W (bcc) sigma-5 (310)[001] symmetric tilt boundary containing O, one solute per 0.79 nm² of boundary area / RPBE (remark: the same calculation in r2SCAN missed its lab check) / min E_seg vs. interstitial solute in bulk W (E_seg < 0: segregation favored): -2.52 eV